| Crystal | Symmetry | Case | Functional | c-axis κ_lat at 600 K from first-principles Boltzmann transport (r²SCAN) [W/(m·K)] |
|---|---|---|---|---|
| AcTaO4 | #14 | temperature: 600 | r²SCAN | 1.08 |
| BaLaAlSiO6 | #216 | temperature: 600 | r²SCAN | 4.12 |
| Sr2Ge | Fm-3m | temperature: 600 | r²SCAN | 1.77 |